Calculated properties

When Hg2 Mg4 S1 Te5 in No. 1 is calculated with DFT-r2SCAN, the calculated Eg is 1.52 eV.
We ran evGW0@r2SCAN on Cs2PdSe2 in Immm and found that its calculated smallest valence-to-conduction band gap at the same k-point is 2.854 eV.
When AgZnPO4 in I-4 (+1.6% biaxial strain in the (001) plane) is calculated with DFT-r2SCAN (remark: without LO-TO splitting), the highest optical phonon frequency at Γ is 1017 1/cm.
We ran DFT-PBEsol on FeNi3 in I4/mmm and found that its formation energy is -0.07 eV/atom.
We ran DFT-PBEsol on K2 Na1 O4 Sb1 in No. 82 and found that its Hill-averaged shear modulus GH is 8.04 GPa, its aggregate Young's modulus Y (VRH) is 22.12 GPa, its elastic stiffness coefficient c11 is 75.27 GPa, its elastic stiffness coefficient c12 is 18.11 GPa and its elastic stiffness coefficient c13 is 31.00 GPa.
We ran HSE12 on Y3Zr3Sb2As4 in P-1 and found that its calculated Eg is 0.00 eV.
We ran PET-OMat-S (machine-learned potential) on SnZn3Se3Te in P3m1 (remark: without LO-TO splitting) and found that its highest optical phonon frequency at Γ is 201 1/cm.
We ran DFT-r2SCAN on CaSnN2 in I-42d and found that its cell volume per atom is 15.8 Å³ per atom.
We ran DFT-r2SCAN on Ni2 W1 in No. 71 and found that its cell volume per atom is 12.1 Å³ per atom.
We ran optB86b-vdW on Sn5 Sr1 in No. 191 and found that its cell volume per atom is 28.4 Å³ per atom.
We ran DFT-r2SCAN on Al1 Rh1 Ru1 Ti1 in No. 216 and found that its aggregate compressional wave velocity VP is 6.973 km s⁻¹, its vt (polycrystal) is 4.005 km s⁻¹ and its elastic Debye temperature θD is 551.5 K.
We ran DFT-r2SCAN on Ge1 K2 O4 Zn1 in No. 82 and found that its cell volume per atom is 15.1 Å³ per atom.
We ran PBEsol+SOC on CsIrTe2 in P63/mmc (remark: doubtful: it includes the strain energy of another functional's geometry) and found that its formation energy is -0.49 eV/atom.
We ran DFT-PBEsol on Ba3 Hf1 O9 Sn2 in No. 164 and found that its n_avg (long-wavelength limit, mean over directions) is 2.161 and its birefringence n∥ − n⊥ relative to the optic axis is -0.002.
When ZnCdSn2P3As in P1 (-1% biaxial strain in the (001) plane) is calculated with DFT-r2SCAN, the strain energy is 1.467 meV atom⁻¹ and the average in-plane stress (tensile positive) is -0.968 GPa.
When La3 S3 Sc2 Se3 Y1 in No. 8 is calculated with r2SCAN+SOC, the cell volume per atom is 23.4 Å³ per atom.